Computed values

At the ωB97X-D3(BJ) level, gaseous SiHFBrI⁺ (doublet, cation of: bromofluoroiodosilane) shows a vibrational zero-point energy of 0.378 eV, a min. harmonic vib. freq. of 99 1/cm and a highest harmonic frequency ω_max of 2381 1/cm.

At the ωB97X-D3(BJ) level, gaseous Co(CO)(NO)(N2)⁺ (doublet, cation of: carbonyl(dinitrogen)(nitrosyl)cobalt) shows a vibrational zero-point energy of 0.608 eV, a min. harmonic vib. freq. of 35 1/cm and a highest harmonic frequency ω_max of 2498 1/cm.

At the ωB97X-D3(BJ) level, gaseous ZnMe(SiCl3)⁺ (doublet, cation of: methyl(trichlorosilyl)zinc) shows a vibrational zero-point energy of 1.126 eV.

According to ωB97X-D3(BJ), gaseous As(NCO)3 (name: tris(isocyanato)arsine) has a vibrational zero-point energy of 1.121 eV.

According to ωB97X-D3(BJ), gaseous Co(CO)2(NO)(CNMe)⁺ (doublet, cation of: dicarbonyl(methyl isocyanide)(nitrosyl)cobalt) has a vibrational zero-point energy of 1.912 eV.

At the ωB97X-D3(BJ) level, gaseous RhHCl⁺ (triplet, rearranged, cation of: chlorohydridorhodium) shows a vibrational zero-point energy of 0.229 eV.

At the ωB97X-D3(BJ) level, gaseous AlCl3(SMe2) (name: trichloro(dimethyl sulfide)aluminium) shows a vibrational zero-point energy of 2.277 eV.

At the ωB97X-D3(BJ) level, gaseous PtMe(cod)⁺ (singlet, cation of: (1,5-cyclooctadiene)(methyl)platinum) shows a vibrational zero-point energy of 6.039 eV.

At the ωB97X-D3(BJ) level, gaseous AsH2(SiH3)⁻ (doublet, anion of: (silyl)arsine) (remark: the ion is at best metastable) shows a vibrational zero-point energy of 0.994 eV, a min. harmonic vib. freq. of 107 1/cm and a highest harmonic frequency ω_max of 2203 1/cm.

According to ωB97X-D3(BJ), gaseous Mo(NtBu)(NMe2)⁺ (triplet, cation of: (tert-butylimido)(dimethylamido)molybdenum) (remark: a ground state's spin is unsure) has a vibrational zero-point energy of 5.713 eV.

According to ωB97X-D3(BJ), gaseous YCl2I (name: dichloroiodoyttrium) has a vibrational zero-point energy of 0.072 eV.

At the ωB97X-D3(BJ) level, gaseous FeH(CO)2 (name: dicarbonylhydridoiron) (remark: a ground state's spin is unsure) shows a vibrational zero-point energy of 0.526 eV, a min. harmonic vib. freq. of 64 1/cm and a highest harmonic frequency ω_max of 2200 1/cm.